DFT results

Ir/Cu(110) (single adatom, 3% biaxial compression) by r2SCAN+rVV10 (remark: not checked against measurements; the adatom is metastable, as it's lower once it enters or rearranges the surface; the adatom is partly embedded, or the surface buckles under it) => E$_{d}$ (hopping, easiest direction) 0.354 eV, activation energy for surface diffusion by hopping, second-lowest-barrier direction 2.588 eV, barrier for replacement of a surface-layer atom by the adatom (exchange process) 0.045 eV
single Mo adatom on Mo(110) with 25% of the surface-layer atoms replaced by Co by r2SCAN+rVV10 (remark: not checked against measurements; the added element's arrangement is assumed) => E$_{d}$ (hopping, easiest direction) 0.791 eV, barrier for replacement of a surface-layer atom by the adatom (exchange process) 1.307 eV